At the PBEsol level, B2 Mn1 O6 V1 (space group R-3, No. 148) (strained +2.25% in shear between [11-20] and [1-100]) shows a mean nearest-neighbour (NN) spacing of 1.508 Å, a shortest bond length from B to its first coordination sphere of 1.381 Å and a d_max from B to its first coordination shell of 1.386 Å.
According to PBEsol, N4 Nb1 Ta2 Ti1 (space group P2/m, No. 10) (fixed ZrTa2NbN4 cell) has a mean nearest-neighbour (NN) spacing of 2.197 Å and an average distance from the Ti site to its 6 nearest neighbors of 2.187 Å.
At the PBE level, Ba2ZrTiO6 (space group Amm2) (+1% uniaxial strain along [100], other dimensions held) shows a mean nearest-neighbour (NN) spacing of 2.149 Å, a shortest bond length from Ti to its first coordination sphere of 1.840 Å and a d_max from Ti to its first coordination shell of 1.994 Å.
According to PBE, Ag1 Cl6 K4 Na1 (space group Cmmm, No. 65) (strained +1.12% in shear between [010] and [001]) has a mean nearest-neighbour (NN) spacing of 2.901 Å, a shortest bond length from Ag to its first coordination sphere of 2.724 Å and a d_max from Ag to its first coordination shell of 2.724 Å.
At the PBEsol level, Ge1 O8 Si3 (space group C2, No. 5) (+2% biaxial strain in (001), no Poisson relaxation) shows a mean nearest-neighbour (NN) spacing of 1.644 Å, a shortest bond length from O to its first coordination sphere of 1.629 Å and a d_max from O to its first coordination shell of 1.762 Å.
At the PBE level, Hf1 O4 W1 (space group Cmmm, No. 65) (fixed WTiO4 cell) shows a mean nearest-neighbour (NN) spacing of 1.978 Å and an average distance from the Hf site to its 6 nearest neighbors of 2.020 Å.
At the PBE level, Mg4GeSiO8 (space group C2/m) (on the lattice of Mg4SnSiO8) shows a mean nearest-neighbour (NN) spacing of 1.913 Å and an average distance from the Ge site to its 6 nearest neighbors of 1.982 Å.
According to r2SCAN, laffittite (AgHgAsS3) (+1.6% biaxial strain in (010), no Poisson relaxation) has a mean nearest-neighbour (NN) spacing of 2.349 Å, a shortest bond length from S to its first coordination sphere of 2.268 Å and a d_max from S to its first coordination shell of 2.996 Å.
According to PBEsol, Bi1 Ge1 Sb1 Te4 (space group R3m, No. 160) (+2% biaxial strain in (0001), no Poisson relaxation) has a mean nearest-neighbour (NN) spacing of 3.021 Å, a shortest bond length from Te to its first coordination sphere of 2.905 Å and a d_max from Te to its first coordination shell of 3.457 Å.
At the LDA level, aluminum monophosphide (space group P6_3mc, No. 186) (fixed AlAs cell) shows a mean nearest-neighbour (NN) spacing of 2.441 Å and an average distance from the P site to its 4 nearest neighbors of 2.444 Å.
According to PBE, Mo1 O6 Re1 (space group P2_1/m, No. 11) (strained +2.25% in shear between [001] and [010]) has a mean nearest-neighbour (NN) spacing of 1.845 Å, a shortest bond length from Re to its first coordination sphere of 1.804 Å and a d_max from Re to its first coordination shell of 2.019 Å.
At the r2SCAN level, Ge2 Pd3 Pt1 Si2 (space group Pm, No. 6) (strained +4.5% in shear between [010] and [001]) shows a mean nearest-neighbour (NN) spacing of 2.440 Å, a shortest bond length from Si to its first coordination sphere of 2.406 Å and a d_max from Si to its first coordination shell of 2.994 Å.
At the PBEsol level, Pd2GeSi (space group P21/m) (+2.4% biaxial strain in the (001) plane, other dimensions held) shows a mean nearest-neighbour (NN) spacing of 2.475 Å, a shortest bond length from Pd to its first coordination sphere of 2.444 Å and a d_max from Pd to its first coordination shell of 3.083 Å.
According to PBEsol, C1 N1 Ti2 (space group P4/mmm, No. 123) (uniaxial [100] strain of +2%, laterally clamped) has a mean nearest-neighbour (NN) spacing of 2.124 Å, a shortest bond length from Ti to its first coordination sphere of 2.124 Å and a d_max from Ti to its first coordination shell of 2.145 Å.
At the PBE level, O5 V1 W1 (space group Pmm2, No. 25) (+4.5% biaxial strain in (001), no Poisson relaxation) shows a mean nearest-neighbour (NN) spacing of 1.860 Å, a shortest bond length from V to its first coordination sphere of 1.647 Å and a d_max from V to its first coordination shell of 1.818 Å.
At the PBE+D3(BJ) level, aluminium trichloride (space group C2/m, No. 12) (+2% biaxial strain in (001), no Poisson relaxation) shows a mean nearest-neighbour (NN) spacing of 2.344 Å, a shortest bond length from Cl to its first coordination sphere of 2.344 Å and a d_max from Cl to its first coordination shell of 2.345 Å.
At the PBE level, ditantalum pentoxide (space group Pmm2, No. 25) (+3% biaxial strain in (100), no Poisson relaxation) shows a mean nearest-neighbour (NN) spacing of 1.945 Å, a shortest bond length from O to its first coordination sphere of 1.905 Å and a d_max from O to its first coordination shell of 2.430 Å.
According to PBE, Al1 In1 N3 Sc1 (space group Cm, No. 8) (fixed InGaAlN3 cell) has a mean nearest-neighbour (NN) spacing of 1.955 Å and an average distance from the Sc site to its 4 nearest neighbors of 2.044 Å.
At the PBEsol level, Co1 Ni1 Pd2 (space group P-6m2, No. 187) (fixed Fe2CoNi cell) shows a mean nearest-neighbour (NN) spacing of 2.454 Å and an average distance from the Pd site to its 12 nearest neighbors of 2.464 Å.
According to r2SCAN, K2 Nb1 O6 Ta1 (space group Fm-3m, No. 225) (remark: doubtful) has a mean nearest-neighbour (NN) spacing of 2.164 Å and a d_min(Nb–any atom) of 1.998 Å.
At the PBEsol level, Ga2 P1 Sb1 (space group P-4m2, No. 115) (fixed In2PSb cell) shows a mean nearest-neighbour (NN) spacing of 2.646 Å and an average distance from the Ga site to its 4 nearest neighbors of 2.687 Å.
According to PBEsol, a 2D sheet of Cl4 Mn1 Ni1 has a mean nearest-neighbour (NN) spacing of 2.397 Å, a thickness between the outermost atoms of 2.748 Å, an a-axis length of 3.508 Å, a length of lattice vector b of 6.086 Å and an average distance from the Mn site to its 6 nearest neighbors of 2.489 Å.
At the PBE level, titanium(IV) oxide (space group Pnma, No. 62) (+2% biaxial strain in (010), no Poisson relaxation) shows a mean nearest-neighbour (NN) spacing of 1.871 Å, a shortest bond length from Ti to its first coordination sphere of 1.826 Å and a d_max from Ti to its first coordination shell of 2.035 Å.
According to r2SCAN, divanadium pentoxide (space group C2/c, No. 15) (fixed Ta2O5 cell) has a mean nearest-neighbour (NN) spacing of 1.696 Å and an average distance from the V site to its 6 nearest neighbors of 2.007 Å.